Computed values

An N atom (bonded to O, and to Ru of the surface) of intact adsorbed NO on Ru(0001) slab with an ordered (2×2) overlayer of O adatoms in threefold hcp positions (¼ monolayer) (at a coverage of 0.99/nm²) was studied in r2SCAN+rVV10, where its bond length N-O equals 1.16 Å, its bond length N-Ru (to the surface) equals 1.75 Å and its height above the adsorbate-free surface's top heavy atom equals 0.8 Å.
Within r²SCAN, a N interstitial defect adjacent to a Ti-on-Hf substitution in monoclinic hafnia (charge +3, C1 symmetry, local vibrational mode: the highest of 2) (remark: its lab check passed, but had no case like this; the structure may be metastable in r2SCAN) is found to have an isotope shift of the harmonic wavenumber (¹⁵N in place of ¹⁴N at the defect's N) of -23.5 cm-1.
clean TiN(100) with adsorbed BF3 (undissociated, 0.86 molecules/nm²) was studied in vdW-DF2 (remark: the same calculation in r2SCAN+rVV10 missed its lab check), where its adsorption energy (negative if bound) equals -1.44 eV.
Within HSE, a N-on-O substitution in bixbyite indium(III) oxide (charge +3, spin 1, about C1 symmetry, nucleus: O with 4 In at 2.15 to 2.25 Å, 2.86 Å from the atom with the most spin) is found to have an isotropic ¹⁷O hyperfine coupling a of -3.50 MHz, an axial ¹⁷O hyperfine coupling b (A∥ = a + 2b) of -2.20 MHz, a quadrupole coupling eQVzz/h of ¹⁷O of -1.22 MHz, a field-gradient asymmetry η of 0.09, a net spin on the atom (in its Voronoi cell) of 0.031 electrons and a net s spin on the atom (in its PAW sphere) of 0.001 electrons.
AlCl3 adsorbed on W(110), with half a layer of O in threefold hollows (2×1) (coverage 0.88 per nm², intact) was studied in vdW-DF2 (remark: at best metastable, as a reacted form is lower in r2SCAN+rVV10), where its shortest bond from adsorbate Al to surface O equals 1.87 Å.
Within r2SCAN on r2SCAN+rVV10 geometries, Nb-doped 180° (100) domain wall (Nb on the Hf site) in the polar orthorhombic Pca2_1 phase of HfO2 (tetragonal mode preserved across the wall, polar layers in registry, charge state +1, defect at (0, 0, 0) in the nonpolar parent cell, one defect per 51 Å² of wall, wall motion with O remaining inside its cation tetrahedron) (remark: not checked against measurements; the fixed cell favours places midway through a step; depends on the cell's width; uncorrected for its images' field, which can attract the wall) is found to have a barrier for the wall to step through the defect (easier direction) of 0.543 eV, a barrier for the wall to step through the defect (harder direction) of 0.545 eV, a highest overall climb for the wall to pass the defect (easier direction) of 0.543 eV and a highest overall climb for the wall to pass the defect (harder direction) of 0.545 eV.
F(ads) as an atomic adsorbate on Al-terminated Al3Ti(110) was studied in detailed balance with unit sticking on RPBE//rev-vdW-DF2 (remark: the same calculation in rev-vdW-DF2 missed its lab check on binding energies), where its log10 of the desorption rate constant in s⁻¹ (200 °C) equals -37.4, its log10 of the desorption rate constant in s⁻¹ (300 °C) equals -28.3 and its log10 of the desorption rate constant in s⁻¹ (400 °C) equals -22.0.
Interstitial H (charge 0; as H on metal; nearest metals Zn at 1.7 Å, In at 2.4 Å, Ga at 2.5 Å, Ga at 2.6 Å and In at 3.0 Å) in non-crystalline InGaZnO4 formed by cooling at 3 kelvin per picosecond was studied in LAK on r2SCAN geometries (remark: not checked against measurements; a learned potential made the glass; this form is never the stable one in HSE06), where its standard deviation of the whole ESR pattern from In, Ga and H hyperfine splittings equals 20.9 mT, its standard deviation of the whole ESR pattern from In, Ga and H hyperfine splittings (without the nucleus that adds most) equals 12.1 mT and its participation ratio of the spin (as a share of a cell of about 170 atoms) equals 0.033.
Within r2SCAN+rVV10, a Ni interstitial defect in 2H-molybdenum diselenide (P63/mmc) (remark: a lower state may be missing) is found to have a unpaired electrons (charge +1) of 1, a unpaired electrons (charge 0) of 0.0 and a local moment on the Ni atom (charge +1, in its PAW sphere) of 0.39 μB.
MoCl5 adsorbed on the clean Co(0001) surface (undissociated, 1.19 molecules/nm²) was studied in vdW-DF2 (remark: at best metastable, as a reacted form is lower in r2SCAN+rVV10), where its shortest bond from adsorbate Mo to surface Co equals 2.44 Å.
Within rev-vdW-DF2, vanadium on Hf's site in free-standing monolayer 1T-HfS2 (remark: such values missed their lab check) is found to have a transition level above valence band (0/-1) of 0.71 eV, a transition level below conduction band (0/-1) of 0.51 eV, a transition level relative to the vacuum level (0/-1) of -5.81 eV, a transition level above valence band (-1/-2) of 1.48 eV, a transition level below conduction band (-1/-2) of -0.26 eV and a transition level relative to the vacuum level (-1/-2) of -5.04 eV.
Within HISS, interstitial H near the interface of amorphous Al2O3 on amorphous In3GaZn2O8 (0.5 Å into the amorphous Al2O3 from interface 2, bonded to 1 O at charge +1, bonded to 1 In + 1 Zn at charge -1, Fermi level at the VBM of amorphous In3GaZn2O8, against H2 molecules) (remark: one site in one model; not checked against measurements) is found to have a formation energy (charge 0) of 2.80 eV and a formation energy (charge -1) of 4.39 eV.
The band of the N-C stretch of CH3 bonded to N (mixed with the C-C stretch of CH3 bonded to C; the lower in wavenumber of 2 such; 2 modes per cell) at the reacting site before the step O-H* + O-Hf(NEtMe)3* → (O)2Hf(NEtMe)2* + HNEtMe (earlier: Hf(NEtMe)4 binds at O-H and loses NEtMe as HNEtMe) on amorphous SiO2 surface with 4.1 OH groups per nm² (in-plane cell area of 1.5 nm²) was studied in rev-vdW-DF2 (remark: one small patch, and a learned potential made the glass), where its mean length of the stretching bonds equals 1.464 Å.
Within ωB97M-V//ωB97X-D3(BJ), the gas-phase dissociative electron attachment e⁻ + TiCl3(NC4H8) → TiCl3 + NC4H8⁻ (ligand: pyrrolidino) (remark: not checked against measurements) is found to have a thermochemical threshold energy at 0 K of 2.40 eV.
Within optB88-vdW//r2SCAN+rVV10, the reaction Si-H* + Si(nPr)(OMe)3 → Si-OMe* + SiH(nPr)(OMe)2 (Si(nPr)(OMe)3 = trimethoxy(propyl)silane) on H-capped silicon (100)-(2×1) surface, one H on each atom of the dimers (A = 1.18 nm² per cell) (remark: not checked against measurements) is found to have a reaction energy (from the separated reactants to the adsorbed products) of -0.34 eV, a reaction energy (from the separated reactants to the separated products) of 0.24 eV and a desorption energy of the gaseous product of 0.58 eV.
Within optB88-vdW//PBE0-D3(BJ), the gas-phase reaction SiH3I → SiH3 + I (remark: not checked against measurements) is found to have a reaction enthalpy at 298 K of 292.6 kJ/mol.
Within ωB97M-V//ωB97X-D3(BJ), the gas-phase dissociation BH2(OtBu) → BH2 + OtBu (remark: not checked against measurements) is found to have a bond dissociation energy at 0 K of 6.06 eV.
Si2 adsorbed on the (110) facet of Al3Ta with Al as the terminating layer was studied in rev-vdW-DF2, where its net Bader charge on the adsorbate equals -2.00 e, its work function change on adsorption (one adsorbate per 1.4 nm²) equals 0.37 eV and its highest harmonic wavenumber of the adsorbate equals 363 cm-1.
Within HISS, an O vacancy near the interface of amorphous SiO2 on monolayer MoS2 (2.5 Å into the amorphous SiO2 from interface 1, total charge 0, reaction: Si-Si + HF → Si-F + H-Si) (remark: one path at one site in one model; not checked against measurements) is found to have an energy of the initial state relative to the neutral site alone and HF in the gas of -0.25 eV, an energy of the transition state relative to the neutral site alone and HF in the gas of 0.91 eV and an energy of the final state relative to the neutral site alone and HF in the gas of -3.10 eV.
Within DD-r2SCAN, Nb on Ga's site in wurtzite GaN (P63mc) (net spin 0 μB at charge +2 and 1 μB at charge +1) (remark: from an extrapolated curve; such barriers missed their lab check, and real ones can be far lower) is found to have a classical capture barrier from the configuration-coordinate curves (electron capture at charge +2) of 0.09 eV.
Within r2SCAN+rVV10, a slab model of the antipolar orthorhombic Pbca ZrO2 (100) surface (free-standing, 6 cation layers) (planes indexed in a 10.1 × 5.3 × 5.1 Å lattice, strained by +3% along both in-plane axes, bare surfaces) (remark: not checked against measurements; it may have no barrier to the lower form; only metastable) is found to have a mean bond length of O bound to 2 cations (at the surface) of 1.98 Å, a mean Bader charge of O bound to 2 cations (at the surface) of -1.21 e, a mean bond length of O bound to 4 cations (at the surface) of 2.27 Å and a mean Bader charge of O bound to 4 cations (at the surface) of -1.38 e.
O out-diffusion at Si-terminated CoSi2(111) (oxygen at 2.0 atoms per nm², moving from its lowest energy minimum at depths of 2.58 to 5.16 Å to its lowest at depths up to 2.58 Å) was studied in rev-vdW-DF2 (remark: not checked against measurements; the thin clean slab is slightly more stable with its upper planes slid), where its overall barrier (without zero-point energy) equals 0.87 eV, its zero-point correction to the barrier equals -0.03 eV and its rate prefactor (300 °C) equals 6.9e+12 s⁻¹.
Within r²SCAN, an In atom (bonded to 4 O; to 6 O without the defect; 2.56 Å from the defect) at an O vacancy (charge +2; the missing O was bonded to 3 In and 1 Zn; nearest metals In at 2.1 Å, Zn at 2.5 Å, In at 2.6 Å, In at 2.6 Å and In at 3.5 Å) in indium zinc oxide (amorphous, 1 In per 1 Zn) (remark: not checked against measurements; a learned potential made the glass; includes a lasting rearrangement of the glass; without the cell's charged background, about 0.2 eV higher per unit of positive charge; with the core hole its sign may differ) is found to have an initial-state In 1s binding-energy shift (relative to its element's mean in the defect-free film) of 0.08 eV and an initial-state In 1s binding-energy shift (relative to the same atom without the defect) of 0.13 eV.
Mo(CO)6 adsorbed on a full inhibitor layer of benzotriazole (bound by benzotriazole + OH* → C6H4N3* + H2O; 3.6 per nm²), less one molecule per cell, on OH-terminated amorphous Al2O3 (7.2 OH nm⁻²) (A = 1.11 nm² per cell) was studied in transition-state theory on r2SCAN+rVV10 (remark: not checked against measurements; one patch of a glass that a learned potential made; the slab has a lower form; with estimated vibrations), where its Arrhenius activation energy of molecular desorption (250 °C) equals 0.61 eV, its log10 of the prefactor of molecular desorption in s⁻¹ (250 °C) equals 16.4, its log10 of the rate constant of molecular desorption in s⁻¹ (150 °C) equals 9.2, its log10 of the rate constant of molecular desorption in s⁻¹ (250 °C) equals 10.6 and its log10 of the rate constant of molecular desorption in s⁻¹ (350 °C) equals 11.5.
wurtzite AlN with Mg on 16.7% of the cation sites and Zr on 16.7% of the cation sites ((0001) film at -1% biaxial strain, one quasi-random Al32Mg8Zr8N48 cell, single domain) was studied in GGA-PBEsol (remark: not checked against measurements), where its elastic constant C11 equals 294 GPa, its elastic constant C12 equals 142 GPa, its elastic constant C13 equals 120 GPa, its elastic constant C33 equals 234 GPa and its elastic constant C44 equals 84 GPa.
Within r2SCAN+rVV10, a shorted capacitor of wurtzite Al0.67Sc0.33N (0001) on Pt(111) and under Ti-ended TiN(111) (8 cation planes thick, ordered alloy with zigzag chains of the rarer cation, fcc Pt and rock-salt TiN strained to fit the film, abrupt single-domain model, at the bottom electrode) (remark: this method missed its lab check; the top electrode is strained by up to 5.6%; includes any change in the interface's bonding) is found to have a change in the electron barrier on polarization switching (pointing away from the electrode minus toward it) of -0.37 eV, a change in the electron barrier on polarization switching (pointing away from the electrode minus toward it, scaled to a thick film) of -0.35 eV and an effective screening length of -0.014 Å.
the reaction Ta(NH)Cl* → Ta(NH)* + Cl* on N-terminated ε-TaN(10-11) was studied in rev-vdW-DF2 (remark: this method missed its lab check), where its activation barrier from the adsorbed reactant equals 0.62 eV.
Within LAK on r2SCAN geometries, an O vacancy holding one H (charge 0; as H on metal; the missing O was bonded to 2 In, 1 Ga and 1 Zn; nearest metals In at 1.9 Å, Zn at 2.0 Å, Ga at 2.6 Å, In at 2.6 Å and Zn at 3.0 Å) in a-In–Ga–Zn–O with cation ratio In:Ga:Zn = 1:3:6 (remark: not checked against measurements; a learned potential made the glass; this form is never the stable one in HSE06) is found to have a standard deviation of the whole ESR pattern from In, Ga and H hyperfine splittings of 109.9 mT, a standard deviation of the whole ESR pattern from In, Ga and H hyperfine splittings (without the nucleus that adds most) of 9.7 mT and a participation ratio of the spin (as a share of a cell of about 150 atoms) of 0.036.
gaseous Ni(CO)(OH2) (name: aqua(carbonyl)nickel) was studied in ωB97M-V//ωB97X-D3(BJ) (remark: not checked against measurements), where its adiabatic electron affinity equals 0.11 eV.
The reaction P(SiH3)3(g) → P(SiH3)2* + SiH3* (dissociative adsorption) at two bonded surface atoms (bare Ge and bare Ge) on Ge(110) surface with its remaining dangling bonds terminated by H (A = 1.36 nm² per surface cell) was studied in HSE06-D3(BJ)//r2SCAN+rVV10 (remark: not checked against measurements), where its adsorption energy before reaction (negative if bound) equals -1.28 eV and its reaction energy (from the separated reactants to the product) equals -1.92 eV.
An isolated 0.44 nm thick (100) slab of Ru2Si (Pnma) (slab of 10 atomic planes cleaved to leave Ru 0.18 Å above the underlying Si plane on each face, conduction along [001] at 300 K) was studied in RPBE on rescaled r2SCAN geometries (remark: not checked against measurements; functionals differ widely on its moments), where its ballistic conductance per width (Fermi level shifted by -0.2 eV) equals 3.08 G₀/nm, its ballistic conductance per width (Fermi level shifted by -0.1 eV) equals 2.95 G₀/nm, its ballistic conductance per width (Fermi level shifted by +0.1 eV) equals 2.37 G₀/nm and its ballistic conductance per width (Fermi level shifted by +0.2 eV) equals 2.66 G₀/nm.
the gas-phase reaction Zr(iPr)4 → Zr(iPr)3 + iPr was studied in a collision-limit estimate on CCSD(T)//PBE0-D3(BJ) (remark: not checked against measurements), where its log10 of an upper bound on the high-pressure rate constant in s⁻¹ (200 °C) equals -11.1, its log10 of an upper bound on the high-pressure rate constant in s⁻¹ (300 °C) equals -5.8 and its log10 of an upper bound on the high-pressure rate constant in s⁻¹ (400 °C) equals -2.0.